Cs3BiBr6 (R-3c, #167); GGA-PBE; net magnetization 0.00 μB/atom
Li2MgF4 (C2/m, #12); r2SCAN+U; net magnetization 0.00 μB/atom
Ba2GdCu3O6 (P4/mmm, #123); r²SCAN; net magnetization 0.00 μB/atom
K2NiF4-type K2ZnF4; r2SCAN+rVV10; net magnetization 0.00 μB/atom
FeTaV2O8 (Cmmm, #65); r2SCAN+U; net magnetization 0.00 μB/atom
CsBOS (Pnma, #62); r2SCAN+rVV10; net magnetization 0.00 μB/atom
Cs2KP (F-43m, #216); r2SCAN+rVV10; net magnetization 0.00 μB/atom
Ag2Cr4O13 (P1, #1); r2SCAN+U; net magnetization 0.00 μB/atom
TiMnP (P-62m, #189); GGA-PBE; net magnetization 0.07 μB/atom
half-Heusler ZrNiBi; GGA-PBE; net magnetization 0.00 μB/atom
Sc3Ni (P6322, #182); GGA-PBE; net magnetization 0.00 μB/atom
Ba3Pd2O4Br2 (I4/mmm, #139); HSE; net magnetization 0.00 μB/atom